Calculated properties

Crystal; Symmetry; Functional; Density [g cm⁻³]; Atomization energy per atom [eV/atom]
CaIrSiO5; C2/c; r²SCAN; 6.11; 5.85